Calculated properties

When an ordered monolayer of the phosphonic acid C2H7O3P (R-PO(OH)2 → RPO3H* + ½ H2, R = ethyl) on clean Ni(111) single-crystal surface (grafting density 4.81 molecules/nm², 1 per simulation cell) is calculated with rev-vdW-DF2 (remark: not checked against measurements; uncertain by about 0.2 μB), the adsorption-induced change in the spin magnetic moment of the ferromagnetic slab is 0.2 μB per molecule.